According to SevenNet-l3i5 (machine-learned potential), v_{S}⁰ (site 3 of 4) in ZrTi2VS8 (P-1) (vs. pure elements, 36 atoms/cell) has a defect formation energy of 1.30 eV. At the PET-OMat-S (machine-learned potential) level, Cd_{Zn} (site 2 of 2) in cation-ordered wurtzite Zn3WN4 (substitution level 1/12) shows a substitution energy of 1.00 eV. At the r2SCANh level, Sb_{Sn} in RbSn2Cl5 (Fmmm) (substitution level 1/8) shows a calculated gap between filled and empty levels of 1.829 eV, a net spin moment of the cell of 1 μB and a largest spin moment on one atom of 0.609 μB. According to GGA-PBEsol, the (001) facet of ScFe4P2 (P42/mnm) (3.5 Å slab) has a net moment of 1.45 μB per atom. According to r²SCAN, a neutral O vacancy (site 7 of 9) in TiNbO4 (Cm) (36-atom cell) (remark: doubtful: the average over energy may be far from the value at the Fermi level itself, and can even change the other way) has a density of states within about 0.4 eV of the Fermi level of 0.454 states/eV per atom. According to HSE, the (010) facet of SrPdNiGa5 (Imm2) (14.2 Å slab) has a work function of 3.85 eV. According to r2SCAN+D3(BJ), V_{Pd}⁰ (8-fold site) in Sc2ZrPd3 (P4/mmm) (vs. pure elements, 24 atoms/cell) (remark: doubtful: it includes the strain energy of another functional's geometry) has a defect formation energy of 2.63 eV. According to HSE, a neutral Sn-on-Cd antisite in Pb2CdSnSe4 (P2/m) (32-atom cell) has a calculated gap between filled and empty levels of 0.126 eV. At the GGA-PBEsol level, Nb2Pd2SiGe (Pmn21) shows a volume of 15.2 Å³ per atom. At the r²SCAN level, ScIn3AlN5 (Imm2) shows a calculated band gap of 0.86 eV. According to HSE, a (110) film of HfZrAg2 (about 7 Å thick, with Nb for the outermost Zr) has a calculated band gap of 0.00 eV. At the GGA-PBEsol level, Nb3Al8 (C2/m) shows an energy of formation of -0.34 eV per atom. According to GGA-PBEsol, a (001)-cut slab of ScHfNi (~8 Å thick, indexed on the ordered crystal's axes, outermost Sc replaced by Ti) has a mean distance to the nearest neighbour of 2.429 Å, a height between the outermost atoms of 5.833 Å and a distance from a replaced site to the nearest atom of the rest of the film of 2.353 Å. According to optB88-vdW, the (110) surface of Hf2MnRh (P4/mmm) (4.5 Å film) has a density of states within about 0.2 eV of the Fermi level of 1.011 states/eV per atom, a spin polarisation near the Fermi level of -39.98 % and a largest spin moment on one atom of 2.145 μB. According to N12, the (11-20) facet of MnFe (P-6m2) (6.1 Å slab) (remark: doubtful) has a work function of 3.72 eV. According to GGA-PBEsol, Sn substituting for Ga in perovskite YGaO3 (Pnma) (1 in 8) has a calculated widest gap near the Fermi level of 3.394 eV and a calculated gap between filled and empty levels of 0.000 eV.